DFT results

At the a mean-field microkinetic model on r²SCAN+rVV10//rev-vdW-DF2 (worse than guessing on published processes) level, TaSi2-on-TaSi2(10-12) thermal ALD (Si-terminated starting surface, TaBr5 pulse then SiH3CH3 pulse) (doses: 10 Pa for 2 s then 100 Pa for 10 s, with 5 s purges) (remark: this model missed its lab check; some by-products' volatility is assumed; saturation is unsure, as dense layers rebuild the surface; no growth of TaSi2, with solid C favoured; that may be false, as this functional puts deposition too far uphill; not yet steady) shows a net per-cycle Si growth at 200 °C of -0.0067 atoms/nm² and a net per-cycle Ta growth at 200 °C of 0.00 atoms/nm².

At the a mean-field microkinetic model on optB88-vdW//rev-vdW-DF2 (worse than guessing on published processes) level, thermal ALD of WSi2 on Si-terminated tetragonal WSi2(112) from WOF4, then SiCl4, then H2 (doses: 10 Pa for 2 s then 100 Pa for 10 s then 100 Pa for 10 s, with 5 s purges) (remark: this model missed its lab check; some by-products' volatility is assumed; saturation is unsure, as dense layers rebuild the surface; no growth of WSi2; that may be false, as this functional puts deposition too far uphill; not yet steady) shows a net per-cycle Si growth at 400 °C of 0.00 atoms/nm² and a net per-cycle W growth at 400 °C of 0.038 atoms/nm².

According to a mean-field microkinetic model on r²SCAN+rVV10//rev-vdW-DF2 (worse than guessing on published processes), thermal atomic layer deposition of TiSi2 from TiCl4 and then SiH3Cl on the silicon-terminated C54-TiSi2(111) surface (doses: 10 Pa for 2 s then 100 Pa for 10 s, with 5 s purges) (remark: this model missed its lab check; some by-products' volatility is assumed; saturation is unsure, as dense layers rebuild the surface; no growth of TiSi2; that may be false, as this functional puts deposition too far uphill) has a net per-cycle Si growth at 100 °C of 0.00 atoms/nm², a net per-cycle Ti growth at 100 °C of 0.00 atoms/nm², a net per-cycle Si growth at 200 °C of 0.00 atoms/nm², a net per-cycle Ti growth at 200 °C of 0.00 atoms/nm², a net per-cycle Si growth at 300 °C of 0.069 atoms/nm² and a net per-cycle Ti growth at 300 °C of 0.035 atoms/nm².